Calculated properties

Crystal, Space group, System, Method, Result
As1 In1 O3, No. 62, (001) facet, r2SCAN, surface formation energy 0.32 J m⁻²
Cd2 I1 P1, No. 122, -, r2SCAN, "r2SCAN-BTE κl ∥ a at 300 K 0.66 W/m·K; component of the lattice thermal conductivity tensor along b at 300 K (DFT-r2SCAN, BTE) 0.66 W/m·K; c-axis lattice thermal conductivity at 300 K from the Boltzmann transport equation with r2SCAN 0.75 W/m·K; MFP below which phonons contribute 50% of κ_lat at 300 K (r²SCAN, BTE) 11.7 nm; isotopically pure average lattice thermal conductivity at 300 K (r2SCAN, BTE) 0.69 W/m·K; relative weight of four-phonon processes in the scattering of heat-conducting phonons at 300 K (r2SCAN Boltzmann transport) 27.7 %"
In2 O1 Sc4, No. 139, -, r2SCAN, volumetric mass density 4.93 g/cc; decomposition energy ΔEd (compound minus competing phases) 54 meV atom⁻¹; cohesive energy of the solid 4.65 eV per atom; DOS(EF) 0.19 per eV per atom
Au2 S2 Se1 Sn1, No. 36, (100) facet, r2SCAN+rVV10, E_vac − E_VBM 6.16 eV
Cu1 Ge1 Nb1, No. 129, -, r2SCAN, formation energy -0.35 eV per atom
LuMn3B2, P6/mmm, (10-10) surface, r2SCAN, surface formation energy 2.22 J m⁻²
O47 W17, No. 10, -, HSE06, volumetric mass density 7.54 g/cc; decomposition energy ΔEd (compound minus competing phases) -12 meV atom⁻¹
Hf2GaSb3, P-4m2, -, "Eliashberg theory (on r2SCAN's linear response, with PBEsol's spin-orbit correction)", r2SCAN λ⟨ω²⟩ with spin-orbit correction where applied 105 meV²; ω_log 13.3 meV